Compound  Symmetry  Case  Method  Band gap Eg of an isolated single layer at the HSE06 level [eV]
triclinic Si4TeS3  #2  -  the single-layer tool (HSE06, on r2SCAN+D4's structure)  2.10
rhombohedral BiGeTe3  #148  -  HSE06  1.63
monoclinic ZnIn2TeS3  #6  orbitals: In S Te Zn  the single-layer tool (HSE06, on r2SCAN+rVV10's structure)  0.52
monoclinic germanium monoarsenide  -  -  the single-layer tool (HSE06, on r2SCAN+D4's structure)  2.19
InSnTe  R-3m  -  the single-layer tool (HSE06, on r2SCAN+rVV10's structure)  0.86
trigonal InSiTe3  #162  -  HSE06  1.45
monoclinic HfSe3 (hafnium triselenide)  #11  -  the single-layer tool (HSE06, on r2SCAN+rVV10's structure)  1.18
beta-InSe  P63/mmc  -  the single-layer tool (HSE06, on r2SCAN+rVV10's structure)  2.44